{"compound": "4H-carborundum", "system": "(Sc_Si + Va_C) complex, 4H polytype, charge -2, spin 1/2, on the hexagonal site of C and the quasi-cubic site of Si, about Cs symmetry, nucleus: Si with 4 C at 1.85 to 1.89 Å, 5.25 Å from the atom with the most spin, mean of 2 alike", "method": "hybrid DFT (HSE06)", "remark": "the isotropic part lacks core polarization", "principal ²⁹Si hyperfine value (smallest in size) [MHz]": -8.89, "principal ²⁹Si hyperfine value (middle in size) [MHz]": -9.03, "principal ²⁹Si hyperfine value (largest in size) [MHz]": -12.1}
{"compound": "diamond cubic elemental silicon", "space_group": "Fd-3m, no. 227", "system": "(Al_Si + Se_Si) complex, charge 0, spin 1/2, about C3v symmetry, nucleus: Si with 4 Si at 2.36 Å, 4.5 Å from the atom with the most spin, mean of 3 alike", "method": "hybrid DFT (HSE06)", "remark": "probably depends on the cell's size; the isotropic part lacks core polarization", "principal ²⁹Si hyperfine value (smallest in size) [MHz]": -8.57, "principal ²⁹Si hyperfine value (middle in size) [MHz]": -8.73, "principal ²⁹Si hyperfine value (largest in size) [MHz]": -8.80}
{"compound": "beta-trisilicon tetranitride", "system": "Hg_Si, charge -3, spin 1/2, about Cs symmetry, nucleus: Si with 4 N at 1.65 to 1.77 Å, 2.9 Å from the atom with the most spin, mean of 2 alike", "method": "hybrid DFT (HSE06)", "remark": "this charge is never the stable one; the isotropic part lacks core polarization", "principal ²⁹Si hyperfine value (smallest in size) [MHz]": 3.66, "principal ²⁹Si hyperfine value (middle in size) [MHz]": 4.83, "principal ²⁹Si hyperfine value (largest in size) [MHz]": 5.53}
{"compound": "alpha-quartz SiO2", "space_group": "P3221", "system": "Hg on Si's site, charge +1, spin 3/2, about C1 symmetry, nucleus: Si with 4 O at 1.59 to 1.67 Å, 1.67 Å from the atom with the most spin", "method": "hybrid DFT (HSE06)", "remark": "a lower, rearranged state exists; the ground state is unsure; the isotropic part lacks core polarization", "principal ²⁹Si hyperfine value (smallest in size) [MHz]": 12.5, "principal ²⁹Si hyperfine value (middle in size) [MHz]": 13.4, "principal ²⁹Si hyperfine value (largest in size) [MHz]": 13.7}
{"compound": "zinc-blende SiGe", "space_group": "F-43m, no. 216", "system": "Cd_Si, an ordered alloy, charge 0, spin 1, about C3v symmetry, nucleus: Si with 4 Ge at 2.40 Å, 5.96 Å from the atom with the most spin, mean of 6 alike", "method": "hybrid DFT (HSE06)", "remark": "the ground state is unsure; probably depends on the cell's size; the isotropic part lacks core polarization", "principal ²⁹Si hyperfine value (smallest in size) [MHz]": -1.27, "principal ²⁹Si hyperfine value (middle in size) [MHz]": -1.46, "principal ²⁹Si hyperfine value (largest in size) [MHz]": -5.16}